Computed values

Bis(ethylbenzene)molybdenum adsorbed on a full inhibitor layer of butylphosphonic acid (bound by BuPO3H2 → PC4H10O3* + ½ H2; 5.6 per nm²) on clean (100)-oriented TiN surface (A = 1.78 nm² per cell) was studied in rev-vdW-DF2//r2SCAN+rVV10 (remark: not checked against measurements), where its non-dissociative adsorption energy (negative if bound) equals -0.47 eV.
Within r2SCAN+rVV10//rev-vdW-DF2, the reaction MoO(NH2)Cl2* + H* → MoO(NH2)Cl* + HCl* on Mo/N-terminated β-Mo2N(001) (remark: the same calculation in rev-vdW-DF2 missed its lab check; the program warned about an electronic state; only an estimate, as no saddle converged) is found to have a ΔE‡ from the separately adsorbed reactants of 2.75 eV.
The reaction Si-O + H2O → Si-OH + H-O of one molecule with one Si-O bond in a-MgSiO₃ (single site picked for low TS energy, d(Si–O) = 1.6 Å, attacked Si coordination 4 O, leaving O coordination 1 Si + 3 Mg, angles to the bond at that O = 116°, 118°, 139°) was studied in PBE0-D3(BJ) on r2SCAN+rVV10 geometries (remark: the same calculation in r2SCAN+rVV10 missed its lab check on reaction energies; a learned potential made the glass; other bonds change too; the search is unsure in glasses with a metal; the attacked bond doesn't fully break; counted from a lower form of the glass), where its net reaction energy E_rxn (reference: molecule in vacuum and empty glass matrix, negative values favorable) equals -0.15 eV.
O_i in a-InGaZnO₄ (site of a peroxide dumbbell at defect charge 0, one O lying 1.88 Å from Ga and 2.07 Å from Zn, its partner 2.00 and 2.22 Å from two Zn atoms) was studied in HISS (remark: a learned potential made the glass; not checked against measurements, and a related check on crystals missed; a single hole may be bound too weakly; one site in one model; includes a lasting rearrangement of the glass), where its effective correlation energy U equals -1.02 eV.